Crystal & Case & Theory & Remark & Computed mean energy of the second-lowest impurity band in the gap (above the valence band edge) [eV] & Computed bottom of the second-lowest impurity band in the gap (above the valence band edge) [eV] & Computed top of the second-lowest impurity band in the gap (above the valence band edge) [eV] & Filling of the second-lowest impurity band in the gap [%] & Share on Sn of the second-lowest impurity band in the gap [%] & Share on Sn's neighbors of the second-lowest impurity band in the gap [%] \\
\hline
F-43m 3C-SiC with Sn impurities filling 3.12% of the C sites (N_Sn = 1.5×10²¹ cm⁻³) & periodic array of neutral dopants, at the undoped r2SCAN lattice, no spin-orbit coupling & HSE06 on r²SCAN geometries & not checked against measurements; the valence band edge is ill-defined & 0.95 & 0.76 & 1.08 & 100 & 32 & 20 \\